{"compound": "zeta-Nb2O5", "system": "Bi on the Nb site (Bi_{Nb})", "method": "r2SCAN meta-GGA", "Bader charge of the Bi atom (defect charge 0) [e]": 2.71, "Bader charge of the Bi atom (defect charge -2) [e]": 2.11}